First-principles data

According to DFT (PBEsol), H migration by the interstitial mechanism in zinc-blende AlAs (F-43m) (path: the lowest for long-range travel, charge -1) (remark: not checked against measurements) has a ΔP_min, lowest principal value of the transition-state elastic dipole tensor less the orientational average of the ground-state one (P > 0 for expansion) of -3.8 eV, a middle eigenvalue of ΔP = P_saddle − ⟨P_ground state⟩, with ⟨ ⟩ the average over orientations (positive for lattice expansion) of -3.3 eV and a largest principal value of the saddle-point elastic dipole tensor relative to the orientationally averaged ground-state dipole tensor (positive for lattice expansion) of 9.9 eV.
According to DFT (PBEsol), diffusion of Ti-site W via Ti vacancies in α-Ti (P6_3/mmc, hexagonal) (path: the lowest for long-range travel within one plane) (remark: a rival form or path lies close; this method missed its lab check) has a ΔP_min, lowest principal value of the transition-state elastic dipole tensor less the orientational average of the ground-state one (P > 0 for expansion) of -5.9 eV, a middle eigenvalue of ΔP = P_saddle − ⟨P_ground state⟩, with ⟨ ⟩ the average over orientations (positive for lattice expansion) of -3.3 eV and a largest principal value of the saddle-point elastic dipole tensor relative to the orientationally averaged ground-state dipole tensor (positive for lattice expansion) of 4.8 eV.
According to DFT (PBEsol), Cr_i migration in zincite (ZnO) (path: the lowest for long-range travel within one plane, charge +3) (remark: the supercell may bias an open shell's anisotropy; not checked against measurements) has a ΔP_min, lowest principal value of the transition-state elastic dipole tensor less the orientational average of the ground-state one (P > 0 for expansion) of 3.8 eV, a middle eigenvalue of ΔP = P_saddle − ⟨P_ground state⟩, with ⟨ ⟩ the average over orientations (positive for lattice expansion) of 7.7 eV and a largest principal value of the saddle-point elastic dipole tensor relative to the orientationally averaged ground-state dipole tensor (positive for lattice expansion) of 10.4 eV.
According to DFT (r2SCAN), diffusion of Ru-site Pt via Ru vacancies in hexagonal close-packed Ru (path: the lowest for long-range travel within one plane) (remark: a rival form or path lies close; the same calculation in PBEsol missed its lab check) has a ΔP_min, lowest principal value of the transition-state elastic dipole tensor less the orientational average of the ground-state one (P > 0 for expansion) of 1.7 eV, a middle eigenvalue of ΔP = P_saddle − ⟨P_ground state⟩, with ⟨ ⟩ the average over orientations (positive for lattice expansion) of 6.3 eV and a largest principal value of the saddle-point elastic dipole tensor relative to the orientationally averaged ground-state dipole tensor (positive for lattice expansion) of 10.3 eV.
According to DFT (PBEsol), H_i migration in bcc W (path: the lowest for long-range travel) (remark: this method missed its lab check) has a ΔP_min, lowest principal value of the transition-state elastic dipole tensor less the orientational average of the ground-state one (P > 0 for expansion) of -2.5 eV, a middle eigenvalue of ΔP = P_saddle − ⟨P_ground state⟩, with ⟨ ⟩ the average over orientations (positive for lattice expansion) of 0.3 eV and a largest principal value of the saddle-point elastic dipole tensor relative to the orientationally averaged ground-state dipole tensor (positive for lattice expansion) of 2.8 eV.
According to RPBE, diffusion of Pt-site W via Pt vacancies in fcc Pt (path: the lowest for long-range travel) (remark: the same calculation in PBEsol missed its lab check) has a ΔP_min, lowest principal value of the transition-state elastic dipole tensor less the orientational average of the ground-state one (P > 0 for expansion) of 0.5 eV, a middle eigenvalue of ΔP = P_saddle − ⟨P_ground state⟩, with ⟨ ⟩ the average over orientations (positive for lattice expansion) of 4.9 eV and a largest principal value of the saddle-point elastic dipole tensor relative to the orientationally averaged ground-state dipole tensor (positive for lattice expansion) of 12.6 eV.
According to DFT (r2SCAN), Zr_i migration in diamond-cubic Ge (Fd-3m, cubic) (path: the lowest for long-range travel, charge +2) (remark: this method missed its lab check) has a ΔP_min, lowest principal value of the transition-state elastic dipole tensor less the orientational average of the ground-state one (P > 0 for expansion) of 2.8 eV, a middle eigenvalue of ΔP = P_saddle − ⟨P_ground state⟩, with ⟨ ⟩ the average over orientations (positive for lattice expansion) of 6.7 eV and a largest principal value of the saddle-point elastic dipole tensor relative to the orientationally averaged ground-state dipole tensor (positive for lattice expansion) of 6.7 eV.
At the DFT (PBEsol) level, N_i migration in rutile GeO2 (path: the lowest for long-range travel, charge -1) (remark: not checked against measurements) shows a ΔP_min, lowest principal value of the transition-state elastic dipole tensor less the orientational average of the ground-state one (P > 0 for expansion) of -9.8 eV, a middle eigenvalue of ΔP = P_saddle − ⟨P_ground state⟩, with ⟨ ⟩ the average over orientations (positive for lattice expansion) of -5.8 eV and a largest principal value of the saddle-point elastic dipole tensor relative to the orientationally averaged ground-state dipole tensor (positive for lattice expansion) of 10.1 eV.
According to DFT (PBEsol), Cr migration by the interstitial mechanism in wurtzite GaN (P63mc) (path: the lowest for long-range travel within one plane, charge +3) (remark: the supercell may bias an open shell's anisotropy; not checked against measurements) has a ΔP_min, lowest principal value of the transition-state elastic dipole tensor less the orientational average of the ground-state one (P > 0 for expansion) of 0.8 eV, a middle eigenvalue of ΔP = P_saddle − ⟨P_ground state⟩, with ⟨ ⟩ the average over orientations (positive for lattice expansion) of 6.7 eV and a largest principal value of the saddle-point elastic dipole tensor relative to the orientationally averaged ground-state dipole tensor (positive for lattice expansion) of 11.5 eV.
At the DFT (r2SCAN) level, Au_i migration in diamond (C) (path: the lowest for long-range travel, charge +1) (remark: this method missed its lab check) shows a ΔP_min, lowest principal value of the transition-state elastic dipole tensor less the orientational average of the ground-state one (P > 0 for expansion) of -29.3 eV, a middle eigenvalue of ΔP = P_saddle − ⟨P_ground state⟩, with ⟨ ⟩ the average over orientations (positive for lattice expansion) of 11.3 eV and a largest principal value of the saddle-point elastic dipole tensor relative to the orientationally averaged ground-state dipole tensor (positive for lattice expansion) of 23.8 eV.
According to DFT (PBEsol), In_i migration in diamond cubic Si (Fd-3m, cubic) (path: the lowest for long-range travel, charge +1) (remark: a rival form or path lies close; the same calculation in r2SCAN missed its lab check) has a ΔP_min, lowest principal value of the transition-state elastic dipole tensor less the orientational average of the ground-state one (P > 0 for expansion) of -4.1 eV, a middle eigenvalue of ΔP = P_saddle − ⟨P_ground state⟩, with ⟨ ⟩ the average over orientations (positive for lattice expansion) of -0.8 eV and a largest principal value of the saddle-point elastic dipole tensor relative to the orientationally averaged ground-state dipole tensor (positive for lattice expansion) of 9.2 eV.
At the RPBE level, Mn migration by the vacancy mechanism in theta-TaN (P-6m2) (path: the lowest for long-range travel within one plane, on Ta's site, paired with a vacancy of Ta) (remark: not checked against measurements) shows a ΔP_min, lowest principal value of the transition-state elastic dipole tensor less the orientational average of the ground-state one (P > 0 for expansion) of 1.2 eV, a middle eigenvalue of ΔP = P_saddle − ⟨P_ground state⟩, with ⟨ ⟩ the average over orientations (positive for lattice expansion) of 2.0 eV and a largest principal value of the saddle-point elastic dipole tensor relative to the orientationally averaged ground-state dipole tensor (positive for lattice expansion) of 15.2 eV.
According to DFT (PBEsol), B_i migration in beta-Si3N4 (path: the lowest for long-range travel along one line, charge -1) (remark: a rival form or path lies close; not checked against measurements) has a ΔP_min, lowest principal value of the transition-state elastic dipole tensor less the orientational average of the ground-state one (P > 0 for expansion) of -19.9 eV, a middle eigenvalue of ΔP = P_saddle − ⟨P_ground state⟩, with ⟨ ⟩ the average over orientations (positive for lattice expansion) of 10.4 eV and a largest principal value of the saddle-point elastic dipole tensor relative to the orientationally averaged ground-state dipole tensor (positive for lattice expansion) of 24.3 eV.
According to RPBE, diffusion of Mo-site In via Mo vacancies in body-centered cubic Mo (path: the lowest for long-range travel) (remark: the same calculation in PBEsol missed its lab check) has a ΔP_min, lowest principal value of the transition-state elastic dipole tensor less the orientational average of the ground-state one (P > 0 for expansion) of -2.6 eV, a middle eigenvalue of ΔP = P_saddle − ⟨P_ground state⟩, with ⟨ ⟩ the average over orientations (positive for lattice expansion) of 0.7 eV and a largest principal value of the saddle-point elastic dipole tensor relative to the orientationally averaged ground-state dipole tensor (positive for lattice expansion) of 4.0 eV.
According to DFT (r2SCAN), F_i migration in C54-TiSi2 (path: the lowest for long-range travel along one line) (remark: a rival form or path lies close; not checked against measurements) has a ΔP_min, lowest principal value of the transition-state elastic dipole tensor less the orientational average of the ground-state one (P > 0 for expansion) of -5.8 eV, a middle eigenvalue of ΔP = P_saddle − ⟨P_ground state⟩, with ⟨ ⟩ the average over orientations (positive for lattice expansion) of 2.3 eV and a largest principal value of the saddle-point elastic dipole tensor relative to the orientationally averaged ground-state dipole tensor (positive for lattice expansion) of 4.2 eV.
At the DFT (PBEsol) level, Cu_i migration in B1 MgO (path: the lowest for long-range travel, charge +1) (remark: not checked against measurements) shows a ΔP_min, lowest principal value of the transition-state elastic dipole tensor less the orientational average of the ground-state one (P > 0 for expansion) of -11.1 eV, a middle eigenvalue of ΔP = P_saddle − ⟨P_ground state⟩, with ⟨ ⟩ the average over orientations (positive for lattice expansion) of 2.5 eV and a largest principal value of the saddle-point elastic dipole tensor relative to the orientationally averaged ground-state dipole tensor (positive for lattice expansion) of 12.1 eV.